Simulation summary

Formula, System, Functional, Remark, Result
dissociation of adsorbed Si2H6 to adsorbed SiH3SiH2 and H on Ru(0001) with 2.5 preadsorbed acetylacetonate ligands per nm², "1.59 nm² cell, acac: acetylacetonate", harmonic transition-state theory on optB88-vdW//rev-vdW-DF2, the same calculation in rev-vdW-DF2 missed its lab check on clean surfaces' barriers; an adsorbate has partly split; an adsorbed state may be short-lived; it may split as it lands, log10 of the forward rate constant in s⁻¹ (200 °C) 13.0; log10 of the forward rate constant in s⁻¹ (300 °C) 13.1; log10 of the forward rate constant in s⁻¹ (400 °C) 13.1
reaction Ir(Me-amd)(CO)2* → Ir(Me-amd)(CO)* + CO* on Ir(111) precovered with 1.9 Me-amd per nm², "1.61 nm² cell, Me-amd: N,N'-dimethylacetamidinate", harmonic transition-state theory on optB88-vdW//rev-vdW-DF2, "the same calculation in rev-vdW-DF2 missed its lab check on clean surfaces' barriers; may be too fast, as any rise to the separated fragments isn't counted", "log10 of the forward rate constant in s⁻¹ (200 °C) 10.9; log10 of the forward rate constant in s⁻¹ (300 °C) 11.2; log10 of the forward rate constant in s⁻¹ (400 °C) 11.4; log10 of the reaction probability per collision from the gas (300 °C, if the layer doesn't block it) 0.0"
reaction Rh(acac)(cod)* → Rh(CH3C(O)CHC(CH2)O)(cod)* + H* on Rh(211) precovered with 1.1 acac per nm², "1.78 nm² cell, acac: acetylacetonate, cod: 1,5-cyclooctadiene", harmonic transition-state theory on r²SCAN+rVV10//rev-vdW-DF2, "the same calculation in rev-vdW-DF2 missed its lab check on clean surfaces' barriers; the slab's lower magnetic state isn't used; may be too fast, as any rise to the separated fragments isn't counted", "log10 of the forward rate constant in s⁻¹ (200 °C) 10.0; log10 of the forward rate constant in s⁻¹ (300 °C) 10.4; log10 of the forward rate constant in s⁻¹ (400 °C) 10.8; log10 of the reaction probability per collision from the gas (300 °C, if the layer doesn't block it) 0.0"
the reaction Ni(iPr-amd)* → Ni(CH3CH(CH3)NC(CH3)NC(CH3)CH3)* + H* on Al-terminated NiAl(100), "iPr-amd: N,N'-diisopropylacetamidinate", harmonic transition-state theory on optB88-vdW//rev-vdW-DF2, "the same calculation in rev-vdW-DF2 missed its lab check on barriers; the barrier may be too low, as DFT didn't follow the whole path", "log10 of the forward rate constant in s⁻¹ (200 °C) 6.3; log10 of the forward rate constant in s⁻¹ (300 °C) 7.5; log10 of the forward rate constant in s⁻¹ (400 °C) 8.4; log10 of the backward rate constant in s⁻¹ (300 °C, per site at unit coverages) 3.6"
H2* → 2 H* on acac-precovered Mo(321) (2.4 acac/nm²), "1.67 nm² cell, acac: acetylacetonate", harmonic transition-state theory on RPBE//rev-vdW-DF2, it may split as it lands, log10 of the forward rate constant in s⁻¹ (200 °C) 13.0; log10 of the forward rate constant in s⁻¹ (300 °C) 13.1; log10 of the forward rate constant in s⁻¹ (400 °C) 13.1
breakdown of RuCl2(CO)2 already adsorbed on Al/Ru-terminated RuAl(110) into RuCl2(CO)* and CO*, -, harmonic transition-state theory on optB88-vdW//rev-vdW-DF2, the same calculation in rev-vdW-DF2 missed its lab check on barriers; an earlier saddle may be higher, "log10 of the forward rate constant in s⁻¹ (200 °C) 10.3; log10 of the forward rate constant in s⁻¹ (300 °C) 10.8; log10 of the forward rate constant in s⁻¹ (400 °C) 11.1; log10 of the backward rate constant in s⁻¹ (300 °C, per site at unit coverages) 8.9"
surface reaction SiH2I2(a) → SiH2I(a) + I(a) on the Si termination of tetragonal MoSi2(112) in the presence of 5.6 preadsorbed I atoms per nm², surface cell area 1.24 nm², harmonic transition-state theory on RPBE//rev-vdW-DF2, "the surface itself rearranges; the barrier may be far too high, as the path may not begin at the reactant's lowest pose; the layer rearranges into a higher form than its reference, and a lower one may exist; the search may have missed a lower arrangement of the layer; the reactant is unbound in this method, so this means little", log10 of the forward rate constant in s⁻¹ (200 °C) -13.4; log10 of the forward rate constant in s⁻¹ (300 °C) -9.0; log10 of the forward rate constant in s⁻¹ (400 °C) -5.8